orthorhombic Y₄ZnGa₃ in Pmm2, Li substitutional on Ga (site 3 of 3), 1 in 12 by HSE12 → electronic DOS in a window of about ±0.4 eV centered on the Fermi energy 0.600 states/eV per atom
hexagonal ZrSe₂ in P-6m2 by rev-vdW-DF2 → E_f -1.29 eV per atom
monoclinic HfSnS₃Te in Cm, neutral S antisite on the Te site (next to 3 Hf), 24-atom cell by HSE06+D3(BJ) → electronic DOS in a window of about ±0.4 eV centered on the Fermi energy 0.029 states/eV per atom
LuCuAs2 in P4/nmm, Mn substituting for Cu, 1 in 8 by PBEsol (remark: doubtful) → substitution energy 0.18 eV
hexagonal CaMg₆Zn₆ in P6/mmm by HSE06 (remark: doubtful: it includes the strain energy of another functional's geometry) → E_f -0.11 eV per atom
orthorhombic Ba₄Ti₃O₁₀ in Fmm2, vanadium substitutional on Ti (site 1 of 2), 1 in 6 by r²SCAN+D3(BJ)-ATM (remark: doubtful) → calculated widest gap in the density of states around EF 0.961 eV
AgAlSe2 in P3m1, (11-20) surface, 7.4 Å film by optB88-vdW → electron affinity (EA) 3.74 eV
stannite Cu₂CdGeTe₄, Cr substitutional on Cu, 1 in 8 by r²SCAN → substitution energy 0.38 eV
tetragonal ScNb₂Al in P4/mmm, Zr substitutional on Sc, 1 in 8 by PET-OMAD-S (machine-learned potential) → substitution energy -0.12 eV
Ca3SiO4Br2 in P-1 by MACE-MPA-0 (machine-learned potential) (remark: without LO-TO splitting) → highest Γ-point phonon frequency 919 cm^-1
(10-10) hexagonal Nb₂Cu₃Al surface in P6₃/mmc, 12.8 Å film by r²SCAN → average nearest-neighbor distance ⟨dNN⟩ 2.504 Å, slab thickness d between the centres of the outermost atoms 11.46 Å, smallest interatomic separation 2.361 Å
ordered W₀.₆Mo₀.₄S₂, neutral S monovacancy (site 4 of 5) in a sheet, 30-atom cell by PBEsol → electron affinity (EA) 4.69 eV